Within PBEsol, B2 RhAl (at a pressure of 12 GPa) (remark: without LO-TO splitting) is found to have a highest zone-center phonon frequency of 318 cm⁻¹.
ordered Hf0.25Zr0.5Ti0.25Se2 (I-42m) was studied in r2SCAN (remark: without LO-TO splitting), where its highest zone-center phonon frequency equals 294 cm⁻¹.
CuFeC2O6 (R-3) was studied in MACE-MPA-0 (machine-learned potential) (remark: without LO-TO splitting), where its highest zone-center phonon frequency equals 1315 cm⁻¹.
Within PBEsol, HfSi2N4 (R3m) (remark: without LO-TO splitting) is found to have a highest zone-center phonon frequency of 939 cm⁻¹.
Li2PbNAs (P4/mmm) ((001) plane strained biaxially by -1%) was studied in MACE-MPA-0 (machine-learned potential) (remark: without LO-TO splitting), where its highest zone-center phonon frequency equals 517 cm⁻¹.
Within PBEsol, R8 Si (R-3) ((0001) plane strained biaxially by +2%) (remark: without LO-TO splitting) is found to have a highest zone-center phonon frequency of 462 cm⁻¹. Experiment gives unstrained Si (diamond, Fd-3m) a highest zone-centre phonon of 520.2 cm⁻¹ (single crystal, 298 K, Raman scattering).
tetragonal PbTiO3 (P4mm) (-1% biaxial strain in the (001) plane) was studied in PBEsol (remark: without LO-TO splitting), where its highest zone-center phonon frequency equals 691 cm⁻¹. In experiments on unstrained PbTiO3 (tetragonal, P4mm), the highest zone-centre phonon is 794 cm⁻¹ (single crystal, A1(LO3) mode, Raman).
Within PET-MAD-S 1.6 (machine-learned potential), ordered Hf0.5Zr0.5N (P4/mmm) ((001) plane strained biaxially by +0.8%) (remark: without LO-TO splitting) is found to have a highest zone-center phonon frequency of 494 cm⁻¹.